{"formula": "SrRu2O6", "sg": "P-31m, no. 162", "case": "chlorine-on-oxygen substitution (Cl_O), 1 in 18", "xc": "r²SCAN+D3(BJ)", "net spin moment of the cell [μB]": 5, "largest spin moment on one atom [μB]": 1.584}
{"formula": "MnAu8Cu2", "sg": "C2/m", "xc": "r2SCAN", "volume [Å³ per atom]": 16.3}
{"formula": "(001)-oriented La3FeC3 surface", "sg": "Cmcm, no. 63", "case": "10.9 Å film", "xc": "r2SCAN", "net moment [μB per atom]": 0.29}
{"formula": "YGe2NbO8", "sg": "I-4m2, no. 119", "case": "iron-on-germanium substitution (Fe_Ge) (site 1 of 2), 1 in 6", "xc": "HSE06", "remark": "doubtful: it includes the strain energy of another functional's geometry", "substitution energy [eV]": 2.67}